With r2SCAN+rVV10, we obtain for In2ZrBr6 (space group Fm-3m) an energy change ΔE on giving off solid Br of 1.60 eV atom⁻¹ and a first-step mass loss due to Br release of 30.0 %.